{"compound": "Sr6STeSe4", "space_group": "C2/m", "method": "AM05", "remark": "doubtful: it includes the strain energy of another functional's geometry", "heat of formation [eV per atom]": -1.97}
{"compound": "Zn6Te5O", "space_group": "Pm", "method": "DFT-r2SCAN", "heat of formation [eV per atom]": -0.58}
{"compound": "ScNbO4 (scandium niobium oxide)", "space_group": "C2/m", "method": "DFT-r2SCAN", "heat of formation [eV per atom]": -3.35}
{"compound": "Cs2Ca2AsSb", "space_group": "P4mm", "method": "PET-OMAD-S (machine-learned potential)", "heat of formation [eV per atom]": -0.86}
{"compound": "RuRh4Al5", "space_group": "P4/mmm", "method": "DFT-PBEsol", "heat of formation [eV per atom]": -1.02}
{"compound": "Ti-Nb-Al compound Ti2NbAl2", "space_group": "Amm2", "method": "PET-OMAD-S (machine-learned potential)", "heat of formation [eV per atom]": -0.21}
{"compound": "Hf2N2S", "space_group": "P-3m1", "method": "DFT-HSE06", "remark": "doubtful: it includes the strain energy of another functional's geometry", "heat of formation [eV per atom]": -1.94}
{"compound": "InCuMgTeS2", "space_group": "Cm", "method": "MACE-MPA-0 (machine-learned potential)", "heat of formation [eV per atom]": -0.67}
{"compound": "Mg-Ca compound Mg3Ca", "space_group": "Fm-3m", "method": "rSCAN", "heat of formation [eV per atom]": -0.05}
{"compound": "BaRu2Cd", "space_group": "R-3m", "method": "rMS-RPBEl", "heat of formation [eV per atom]": 0.37}
{"compound": "CdZn5Se6 (cadmium zinc selenide)", "space_group": "P3m1", "method": "DFT-PBEsol", "heat of formation [eV per atom]": -0.64}
{"compound": "Cu-Pt-Al compound Cu4PtAl5", "space_group": "P4/mmm", "method": "PET-MAD-S 1.6 (machine-learned potential)", "heat of formation [eV per atom]": -0.35}
{"compound": "Al4La", "space_group": "I4/mmm", "method": "PET-MAD-S 1.6 (machine-learned potential)", "heat of formation [eV per atom]": -0.22, "expt.": "Al4La (phase not stated): formation enthalpy = -42.2 kcal/mol (298 K)"}
{"compound": "Zn4MgSeTe4", "space_group": "R3m", "method": "DFT (LDA)", "heat of formation [eV per atom]": -0.39}
{"compound": "Mg-Zn-Sn compound Mg3Zn2Sn", "space_group": "P4/mmm", "method": "DFT-PBEsol", "heat of formation [eV per atom]": -0.08}
{"compound": "SrPbO2", "space_group": "Pmc21", "method": "DFT (LDA)", "heat of formation [eV per atom]": -2.25}
{"compound": "Ta-W-Li compound Ta3W3Li4", "space_group": "Amm2", "method": "BEEF-vdW", "heat of formation [eV per atom]": 0.49}
{"compound": "Sc4O4I3Br", "space_group": "Cm", "method": "BEEF-vdW", "heat of formation [eV per atom]": -2.74}
{"compound": "Ba2PbV6O18 (barium lead vanadium oxide)", "space_group": "C222", "method": "WC", "remark": "doubtful: it includes the strain energy of another functional's geometry", "heat of formation [eV per atom]": -2.42}
{"compound": "Cu-In-Sn compound CuInSn", "space_group": "P42/mmc", "method": "PET-MAD-S 1.6 (machine-learned potential)", "heat of formation [eV per atom]": -0.01}
{"compound": "CaScRh2", "space_group": "P4/mmm", "method": "DFT-PBEsol", "heat of formation [eV per atom]": -0.64}
{"compound": "Cr-Rh compound CrRh4", "space_group": "I4/mmm", "method": "LAK", "heat of formation [eV per atom]": 0.10}
{"compound": "Cd2Be2Se3S", "space_group": "Cm", "method": "PET-MAD-S 1.6+D3(BJ) (machine-learned potential)", "heat of formation [eV per atom]": -0.84}
{"compound": "SnTi2S3Se3", "space_group": "P3m1", "method": "rVV10", "heat of formation [eV per atom]": -0.94}
{"compound": "CaAgP (calcium silver phosphide)", "space_group": "F-43m", "method": "DFT-PBEsol", "heat of formation [eV per atom]": -0.52}
{"compound": "Ti-Pt-In compound TiPtIn", "space_group": "P63/mmc", "method": "PET-OMat-S (machine-learned potential)", "heat of formation [eV per atom]": -0.56}
{"compound": "MgBeSbH", "space_group": "P3m1", "method": "RPA@r2SCAN", "heat of formation [eV per atom]": -0.11}
{"compound": "Ca-Ti-Zn-Ga compound CaTiZnGa", "space_group": "F-43m", "method": "SCAN+rVV10", "heat of formation [eV per atom]": -0.18}
{"compound": "Ga3B2Sb5", "space_group": "Imm2", "method": "BLYP", "remark": "doubtful: it includes the strain energy of another functional's geometry", "heat of formation [eV per atom]": 0.16}
{"compound": "AgTlTe (silver thallium telluride)", "space_group": "P4/nmm", "method": "DFT-HSE06", "remark": "doubtful: it includes the strain energy of another functional's geometry", "heat of formation [eV per atom]": -0.29, "expt.": "AgTlTe (Pnma): formation enthalpy = -63.6 kJ/mol, or -0.22 eV/atom (298 K, EMF)"}
{"compound": "ordered Ga0.5Al0.5Sb", "space_group": "I-42d", "method": "DFT-PBEsol", "heat of formation [eV per atom]": -0.11}
{"compound": "InAlO3 (indium aluminum oxide)", "space_group": "R3m", "method": "DFT-r2SCAN", "heat of formation [eV per atom]": -2.58}